| Formula | Space group | Case | Functional | Remark | Result | measured |
|---|---|---|---|---|---|---|
| Ta5Ru | - | film with its surfaces parallel to the (010) planes, approximately 14 Å thick, {110} in cubic notation | MS-B86bl | - | WF 4.62 eV | - |
| Sr3Pd2Sn3 | C2/m | (010) surface plane, 7.0 Å thick | DFT-PBEsol | - | DOS within ~0.2 eV of EF 0.638 states/eV per atom | - |
| CaYCu2Ge2 | P-3m1 | (11-20) surface plane, 4.2 Å thick | r2SCAN+SOC | - | WF 3.21 eV | - |
| Sn2HgO2Cl2 | C2/m | - | DFT-PBEsol | doubtful | hole effective mass mh* harmonically averaged over directions 1.145 mₑ | - |
| lithium strontium orthosilicate (Li2SrSiO4) | I-42m | neutral point defect V_Sr, supercell size: 32 atoms | r2SCAN+D3(BJ) | - | net magnetic moment of the simulation cell (spin only) 2 μB; maximum local spin moment 0.229 μB | - |
| Ge4Te3SSe4 | P1 | - | rev-vdW-DF2 | - | mass density 4.802 g cm⁻³; nearest-neighbor distance averaged over all atoms 2.431 angstrom; lattice parameter a 6.775 angstrom; lattice parameter b 7.517 angstrom; c lattice constant 7.927 angstrom; S–neighbour distance averaged over the 2 closest atoms 2.268 angstrom | - |
| FeCo3 | P-3m1 | (10-10) surface plane, 6.4 Å thick | DFT-HSE06 | doubtful: it includes the strain energy of another functional's geometry | surface formation energy 1.52 J m-2 | - |
| Sc3Zr3MnBiSb | P-6 | - | DFT-r2SCAN | - | mass density 6.350 g cm⁻³; nearest-neighbor distance averaged over all atoms 2.892 angstrom; lattice parameter a 7.731 angstrom; c lattice constant 4.013 angstrom; Sb–neighbour distance averaged over the 9 closest atoms 3.060 angstrom; Bi–neighbour distance averaged over the 9 closest atoms 3.116 angstrom | - |
| Rb2AgCrCl6 | Fm-3m | neutral Rb-on-Ag antisite, 40-atom cell | r2SCAN+rVV10 | - | theoretical largest Eg near the Fermi energy 1.809 eV; theoretical electronic gap between occupied and empty levels 1.809 eV | - |
| Ru2O5 | C2/c | point defect N_O (site 3 of 3), substitution level 1/20 | HSE12 | doubtful: the cell isn't fully relaxed | DOS within ~0.4 eV of EF 0.191 states/eV per atom | - |
| Ba2SrAg | Pnma | - | vdW-DF-cx | - | DOS within ~0.4 eV of EF 1.011 states/eV per atom | - |
| SiSbSe3 | R-3 | sheet, 1 layer | rVV10 | - | EA 4.55 eV | - |
| Ga2MnWO8 | Cmmm | - | DFT-PBEsol | - | theoretical band gap Eg 0.37 eV | - |
| C11b Cr2Al | I4/mmm | Ca substituting for Cr, 1 in 18 | DFT-HSE06 | - | DOS within ~0.4 eV of EF 0.434 states/eV per atom | - |
| AlB2-type ScB2 | P6/mmm | - | optB88-vdW | - | DOS within ~0.4 eV of EF 0.290 states/eV per atom | - |
| silica (SiO2) | I-42d | - | DD-RSH-CAM | - | theoretical largest Eg near the Fermi energy 11.26 eV; theoretical electronic gap between occupied and empty levels 11.26 eV | SiO2 (amorphous, fused silica): band gap 8.9 eV |
| Hf3Zr2N5 | Cm | neutral point defect Hf_Zr (site 1 of 2), supercell size: 30 atoms | DFT-PBEsol | - | DOS within ~0.4 eV of EF 0.337 states/eV per atom | - |
| MgRu2Sn2 | P4/mbm | neutral Ru vacancy, 30-atom cell, from the pure elements | DFT-HSE06 | doubtful: it includes the strain energy of another functional's geometry | E_f 0.36 eV | - |
| AgCrO3F | C2/m | 2D form, layer number N = 1 | r2SCAN+D3(BJ) | - | enthalpy of formation -1.45 eV atom⁻¹ | - |
| TlSe-type InGaTe2 | I4/mcm | Nb substituting for Ga, 1 in 8 | DFT-r2SCAN | - | lattice parameter a 8.545 angstrom; c lattice constant 6.828 angstrom; ⟨d⟩ from the doped site to its 4 NNs 2.739 angstrom; atomic volume change ΔΩ/Ω0 0.656 % | - |
| Cs2NaTiBr6 | Fm-3m | - | DFT (LDA) | - | net magnetic moment μ 0.10 μB per atom | - |
| Co2AlSi2 | P-3m1 | - | r2SCAN+rVV10 | - | DOS within ~0.4 eV of EF 0.315 states/eV per atom | - |
| In4Al4P3As5 | Cm | Cd substituting for In (site 2 of 4), 1 in 8 | DFT-r2SCAN | - | substitutional energy 0.93 eV | - |
| Ca2AgO6At | R3 | point defect Se_At, substitution level 1/4 | DFT-PBEsol | - | substitutional energy -0.71 eV | - |
| CsTlSe2 | I4/mcm | - | PET-MAD-S 1.6 (machine-learned potential) | - | elastic modulus C44 9.73 GPa; max. Γ phonon freq. (computed cell) 191.6 cm^-1; Poisson's ratio νH in the Hill approximation 0.255; polycrystalline longitudinal elastic wave velocity vl 2.485 km s⁻¹; transverse sound velocity vt of the polycrystalline aggregate 1.426 km s⁻¹; Debye characteristic temperature from elastic data 144.4 K | - |
| MgIr2In | P4/mmm | neutral Ir-on-In antisite, 32-atom cell | v2-sregTM | - | DOS within ~0.4 eV of EF 0.442 states/eV per atom | - |
| Hf2CoCuGe2 | P3m1 | (11-20) surface, 8.1 Å film | DFT-PBEsol | - | theoretical band gap Eg 0.00 eV | - |
| MgHgO2 | R-3m | Ag substituting for Hg, 1 in 13 | DFT-PBEsol | doubtful: the moment doesn't fit the electron count, so bands are partly filled on this k-mesh | net magnetic moment of the simulation cell (spin only) 0.828 μB; maximum local spin moment 0.173 μB | - |
| W3MoC4 | P-6m2 | (11-20) surface plane, 5.8 Å thick | rev-vdW-DF2 | - | DOS within ~0.2 eV of EF 0.579 states/eV per atom | - |
| Cs2BaI4 | C2/m | - | DFT-r2SCAN | - | enthalpy of formation -2.04 eV atom⁻¹ | - |
| BeCd3S4 | I-42m | (100) surface plane, 11.2 Å thick | DFT-HSE06 | - | EA 5.02 eV | - |
| Sc6GeSe2S3 | C2/m | (010) surface plane, 11.2 Å thick | DFT-HSE06 | - | WF 2.96 eV | - |